crystal	space group	functional	result
Mo2Sb2O11	R-3m	r²SCAN+rVV10	formation energy per atom -1.74 eV per atom
Ag3TeF8	C222	r2SCAN meta-GGA	logarithmic volume derivative of the magnetic moment -0.04; bulk modulus B 19.4 GPa
LaYAg2Bi4	P4mm	r²SCAN+rVV10	mean atoms-in-molecules (AIM) charge on La 1.45 e; mean atoms-in-molecules (AIM) charge on Y 1.66 e; mean atoms-in-molecules (AIM) charge on Ag -0.26 e; mean atoms-in-molecules (AIM) charge on Bi -0.65 e
Ti2CrCu	P4/mmm	r2SCAN meta-GGA	titanium electric field gradient (V_zz) 0.53 ×10²¹ V/m²; Ti quadrupolar asymmetry parameter η_Q 0.00; Ti quadrupolar coupling magnitude 3.16 MHz; maximum titanium nuclear quadrupole resonance (NQR) frequency 0.677 MHz; chromium electric field gradient (V_zz) 2.91 ×10²¹ V/m²; Cr quadrupolar asymmetry parameter η_Q 0.00
FrGaSeS	P-1	r²SCAN+rVV10	electron effective mass m* 0.63 m_0
Fr2PuO2Br4	P2_1/c	r²SCAN+U	local magnetic moment on Pu 1.66 μ_B; local magnetic moment on O -0.11 μ_B
BaSb2F12	P-1	r²SCAN+rVV10	C45 3.0 GPa; C46 -2.1 GPa; C56 -1.8 GPa
AcMg3P3	R-3	r²SCAN+rVV10	Bader volume averaged over Ac sites 25.7 Å3; Bader volume averaged over Mg sites 6.8 Å3; Bader volume averaged over P sites 42.4 Å3
V2IrAl	F-43m	r2SCAN meta-GGA	Bader volume averaged over V sites 10.9 Å3; Bader volume averaged over Ir sites 27.2 Å3; Bader volume averaged over Al sites 6.3 Å3
La3CuGe	C2/m	r2SCAN meta-GGA	Bader volume averaged over La sites 29.3 Å3; Bader volume averaged over Cu sites 24.3 Å3; Bader volume averaged over Ge sites 34.1 Å3
C38H32O4Si4	P-1	HSE06 hybrid DFT	calculated bandgap energy 3.54 eV
Rh3Zn2Si2	R-3m	r2SCAN meta-GGA	zinc electric field gradient (V_zz) -3.30 ×10²¹ V/m²; Zn quadrupolar asymmetry parameter η_Q 0.00; Zn quadrupolar coupling magnitude 9.73 MHz; maximum zinc nuclear quadrupole resonance (NQR) frequency 2.92 MHz; silicon electric field gradient (V_zz) 4.17 ×10²¹ V/m²; Si quadrupolar asymmetry parameter η_Q 0.00